According to PBEsol, the PdAgZnIn (110) surface (F4̄3m) (9.0 Å film) has an E_surf of 0.92 J m-2.
According to PET-MAD-S 1.6 (machine-learned potential), tellurium incorporated on the polonium sublattice (TePo) in HgAl₂Po₄ (I4̄) (1 in 20) has a substitution energy of -0.38 eV.
According to r²SCAN, the Mo₃Ge₂Si₄ (110) surface (I4/mmm) (9.1 Å film) has an E_surf of 2.09 J m-2.
According to HSE06, Li₂CaY₃S₆ (C2/m) has a volume per atom of 20.9 Å³/atom.
According to PBEsol, a neutral vacancy on the tellurium sublattice (VTe) (site 1 of 2) in Ge₆SSe₃Te₂ (P1) (36-atom cell, from the pure elements) has a defect formation energy of 2.05 eV.
At the r²SCAN level, LaRhGa (P4/nmm) shows an electronic density of states near the Fermi level (within about 0.2 eV) of 0.750 states/eV per atom.
According to PBEsol, Ti2TaMoAl8 (Pm) has an electronic density of states near the Fermi level (within about 0.4 eV) of 0.552 states/eV per atom.
At the PBEsol level, iron incorporated on the titanium sublattice (FeTi) (site 1 of 2) in BTO (BaTiO₃) (C222₁) (1 in 6) shows a total spin magnetic moment of the cell of 2 Bohr magnetons and a maximum local spin moment of 1.640 Bohr magnetons.
At the r²SCAN level, tungsten incorporated on the chromium sublattice (WCr) in A15 Cr₃Ge (1 in 24) shows a substitution energy of 0.35 eV.
According to PET-OMat-S (machine-learned potential), Hf₂ZrAuN (P4/mmm) has a K0 of 168 GPa.
At the HSE06+D3(BJ) level, oxygen incorporated on the chlorine sublattice (OCl) in ThSe₂Cl₂ (C2/m) (1 in 12) shows a calculated widest gap in the density of states around EF of 0.959 eV, a calculated energy gap between occupied and unoccupied states of 0.417 eV, a total spin magnetic moment of the cell of 1 Bohr magnetons and a maximum local spin moment of 0.110 Bohr magnetons.
At the r²SCAN level, Fe substituting for V in V2GaC (P63/mmc) (6.25% Fe) shows a lattice parameter along the a axis of 2.920 Å, a lattice parameter c of 12.74 Å, an avg. dopant–NN distance (3 neighbors) of 2.024 Å and a ΔV/V (per-atom volumes) of -0.210 %.
According to PBEsol, a neutral zirconium-on-iridium antisite defect (ZrIr) in CaZrIr₂ (P4/mmm) (32-atom cell) has an electronic density of states near the Fermi level (within about 0.4 eV) of 0.518 states/eV per atom.
At the r²SCAN level, Ca₆SeTe₅ (C2/m) shows a volume per atom of 31.5 Å³/atom.
At the r²SCAN level, Cu₇IrAl₈O₁₆ (P2/m) (far pair) (remark: doubtful) shows a total spin magnetic moment of the cell of 4 Bohr magnetons and a maximum local spin moment of 0.859 Bohr magnetons.
At the r²SCAN level, As substituting for Cu in L12 PdCu3 (Pm-3m) (3.7% As) shows a lattice parameter along the a axis of 3.683 Å, an avg. dopant–NN distance (12 neighbors) of 2.633 Å and a ΔV/V (per-atom volumes) of 0.896 %.
According to HSE06, the GaAl₂P₃ (110) surface (C222₁) (15.5 Å film) has an electron affinity χ of 4.45 eV.
According to PBEsol, arsenic incorporated on the tellurium sublattice (AsTe) in RbAuTe (P6₃/mmc) (1 in 8) has a substitution energy of 0.89 eV.
According to r²SCAN, titanium incorporated on the hafnium sublattice (Ti_Hf) in VHf₂TaC₄ (R3̄m) (1 in 8) has a lattice parameter along the a axis of 3.158 Å, a lattice parameter c of 30.76 Å, an avg. dopant–NN distance (6 neighbors) of 2.229 Å and a ΔV/V (per-atom volumes) of -1.144 %.
According to r2SCAN+rVV10, the (11-20) surface of Ag6Cu (R-3) (7.5 Å film) has a WF of 4.07 eV.
According to PBEsol, the Cd₃ZnS₃Te (112̄0) surface (P3m1) (4.1 Å film) has an ionization energy of 6.00 eV.
According to HISS+SOC, the HfTi₂SiO₈ (010) surface (Cmm2) (9.7 Å film) (remark: doubtful: it includes the strain energy of another functional's geometry) has an E_surf of 1.14 J m-2.
At the MS-B86bl level, the W₂MoCrN₄ (112̄0) surface (P6̄m2) (7.0 Å film) shows a WF of 4.23 eV.
At the r2SCAN+SOC level, Sc2PdCu (P4/mmm) shows an electronic density of states near the Fermi level (within about 0.4 eV) of 0.688 states/eV per atom.